According to vdW-DF-cx, Au₂Ca₂PSb (No. 156) (3 GPa) has a computed band gap of 0.0 eV.